According to ωB97M-V//r2SCAN+rVV10, the reaction Zn(C2H5)2(g) → ZnC2H5* + C2H5* (dissociative adsorption; ZnC2H5 goes to the As atom and C2H5 to the Ga atom) at two bonded surface atoms (bare Ga and bare As) on bare GaAs(111)A(2×2) slab (1.66 nm² surface cell) (remark: not checked against measurements) has an adsorption energy before reaction, E(adsorbed) − E(separated) of -0.68 eV and an overall reaction energy, from the separated reactants to the product of -1.90 eV.